| Crystal | Symmetry | Case | Method | Remark | Result | lab value |
|---|---|---|---|---|---|---|
| Lu<sub>2</sub>SiO<sub>5</sub> | P2<sub>1</sub>/c, No. 14 | copper substituting for silicon (Cu<sub>Si</sub>), substituted fraction x = 1/4 | HSE | - | substitution energy E<sub>sub</sub> 10.6 eV | - |
| Cs2SiH2F4 | C2/m | (010) surface, 8.8 Å film | N12-SX | - | ionization potential (IP) 6.7 eV | - |
| In5Ga3N8 | Pm | neutral In vacancy (site 2 of 5), 32-atom cell, from the pure elements | GGA-PBEsol | - | E<sub>f</sub> 6.2 eV | - |
| PtAu3 | P-6m2 | - | r²SCAN | - | N(E) within ~0.2 eV of E<sub>F</sub> 0.352 states/eV per atom; average Fermi velocity 9.804 10⁵ m/s | - |
| Rb<sub>2</sub>CuAuCl<sub>6</sub> | I4/mmm, No. 139 | - | PET-OMat-S (machine-learned potential) | - | ΔH<sub>f</sub> -1.3 eV per atom | - |
| CsMnInCl<sub>6</sub> (11-20) | P312, No. 149 | film 9.8 angstroms in thickness | optB88-vdW | - | ionization potential (IP) 5.8 eV | - |
| PtCu<sub>3</sub> | P6<sub>3</sub>/mmc, No. 194 | - | GGA-PBEsol | - | calculated electronic band gap 0.0 eV | PtCu3 (disordered fcc (A1), Fm-3m): band gap 0 eV (metallic, no gap) |
| CuInSTe | Cc, No. 9 | - | GW (G0W0 from r2SCAN) | - | calculated electronic band gap 0.7 eV | - |
| CoPt3Ni3 | Imm2 | - | TM | - | net magnetic moment μ 0.7 Bohr magnetons per atom | - |
| Mg2Ga5 | I4/mmm | In substituting for Mg, 1 in 12 | r2SCAN+SOC | doubtful: it includes the strain energy of another functional's geometry | substitution energy E<sub>sub</sub> 1.0 eV | - |
| HfSnS2SeTe | P1 | - | rev-vdW-DF2 | - | volume per atom 26 Å³ per atom | - |
| Ge<sub>2</sub>Si<sub>3</sub>C<sub>5</sub> | Imm2, No. 44 | neutral carbon antisite on the germanium site (C<sub>Ge</sub>) (next to 2 C), supercell size: 50 atoms | GFN1-xTB (tight binding) | - | N(E) within ~0.4 eV of E<sub>F</sub> 0.081 states/eV per atom | - |
| Nb<sub>4</sub>Sn<sub>3</sub> | I4/mmm, No. 139 | - | r²SCAN | - | N(E) within ~0.4 eV of E<sub>F</sub> 0.546 states/eV per atom | - |
| CsHg<sub>2</sub>GaTe<sub>4</sub> (001) | I222, No. 23 | film 14.1 angstroms in thickness | PBEsol+D3 | - | electron affinity χ 3.8 eV | - |
| Ni<sub>2</sub>Cu (001) | I4<sub>1</sub>/amd, No. 141 | film 20.9 angstroms in thickness | HISS | doubtful: it includes the strain energy of another functional's geometry | surface energy σ -1.7 J m-2 | - |
| HfZr<sub>3</sub>In<sub>4</sub>N<sub>8</sub> | I4mm, No. 107 | - | HSE | doubtful: it includes the strain energy of another functional's geometry | ΔH<sub>f</sub> -0.7 eV per atom | - |
| CoNi3Ge2Si2 | Amm2 | neutral Si vacancy (10-fold site), 32-atom cell | HSE | - | N(E) within ~0.4 eV of E<sub>F</sub> 0.271 states/eV per atom | - |
| LiNbO3-type ZnTiO3 | R3c | - | HSE | - | calculated largest energy gap near the Fermi level 4.643 eV; calculated gap between the highest occupied and lowest unoccupied levels 4.643 eV | ZnTiO3 (R-3): band gap 3.06 eV |
| Cd<sub>6</sub>STe<sub>5</sub> | P3m1, No. 156 | neutral fluorine interstitial defect (F<sub>i</sub>), supercell size: 36 atoms | r²SCAN | - | largest displacement magnitude among host-lattice atoms 0.380 Å | - |
| Y<sub>2</sub>Fe<sub>3</sub>Al (10-10) | P6<sub>3</sub>/mmc, No. 194 | film 8.9 angstroms in thickness | vdW-DF2 | - | N(E) within ~0.2 eV of E<sub>F</sub> 1.178 states/eV per atom; spin polarization P close to the Fermi level -32.43 %; highest spin moment of any atom 2.076 μB | - |
| Sc<sub>4</sub>TiO<sub>4</sub>Se<sub>4</sub> (100) | C2/m, No. 12 | film 19.7 angstroms in thickness | r²SCAN | - | N(E) within ~0.2 eV of E<sub>F</sub> 0.086 states/eV per atom | - |
| Sc<sub>3</sub>CAs | Cmcm, No. 63 | - | PET-OMat-S (machine-learned potential) | - | K<sub>0</sub> 97 GPa | - |
| Hf<sub>3</sub>Ni<sub>2</sub>Si<sub>4</sub> (010) | C2/m, No. 12 | film 7.8 angstroms in thickness | GGA-PBEsol | - | N(E) within ~0.2 eV of E<sub>F</sub> 0.476 states/eV per atom | - |
| Cs<sub>2</sub>NaNbOF<sub>5</sub> | I4mm, No. 107 | neutral sodium self-interstitial (Na<sub>i</sub>), supercell size: 30 atoms | r²SCAN | - | largest displacement magnitude among host-lattice atoms 0.605 Å | - |
| Ir3Zn2 | R-3m | - | SOGGA | - | N(E) within ~0.2 eV of E<sub>F</sub> 0.634 states/eV per atom | - |
| Nb<sub>2</sub>Mn<sub>3</sub>Ge | P6<sub>3</sub>/mmc, No. 194 | tantalum substituting for niobium (Ta<sub>Nb</sub>), substituted fraction x = 1/12 | SOGGA | - | N(E) within ~0.4 eV of E<sub>F</sub> 1.065 states/eV per atom; spin polarization P close to the Fermi level 45.85 %; net magnetic moment of the simulation cell (spin only) 18.19 μB; highest spin moment of any atom 1.277 μB | - |
| VSiTe | P4/nmm, No. 129 | 2D sheet, 1-layer slab | r²SCAN | - | N(E) within ~0.2 eV of E<sub>F</sub> 0.560 states/eV per atom | - |
| TiMoN | P4/nmm | (100) surface, 6.1 Å film | MS1 | - | N(E) within ~0.2 eV of E<sub>F</sub> 0.888 states/eV per atom | - |
| NbRuCoAg | Pmmm, No. 47 | gold substituting for cobalt (Au<sub>Co</sub>), substituted fraction x = 1/8 | r2SCAN+rVV10 | - | N(E) within ~0.4 eV of E<sub>F</sub> 0.554 states/eV per atom; spin polarization P close to the Fermi level -16.48 %; net magnetic moment of the simulation cell (spin only) 6.513 μB; highest spin moment of any atom 1.618 μB | - |
| CaNi<sub>5</sub>Al<sub>7</sub> | Imm2, No. 44 | - | r²SCAN | - | N(E) within ~0.4 eV of E<sub>F</sub> 0.451 states/eV per atom | - |
| YNiSiN (100) | P4/nmm, No. 129 | film 5.4 angstroms in thickness | mBEEF | doubtful: it includes the strain energy of another functional's geometry | surface energy σ 1.7 J m-2 | - |
| LaCo<sub>2</sub>Pt<sub>2</sub>Si | Cmmm, No. 65 | - | GGA-PBEsol | - | a 5.491 Å; cell length b 8.497 Å; cell length c 4.014 Å; density 11.97 g/cm3; average nearest-neighbor distance 2.509 Å; mean separation ⟨d⟩ between platinum and its 8 closest neighbors 2.621 Å | - |